DFT results

Cl-terminated Ge(001)-(2×1), neutral Se atom on Ge's site, 1.28 nm² cell by r²SCAN+rVV10 (remark: includes a rearrangement of the surface) -> average length of the bonds to the host lattice formed by selenium in the topmost atomic plane 2.51 Å, average length of the Se–host bonds in the third atomic layer, directly beneath a dimer row 2.51 Å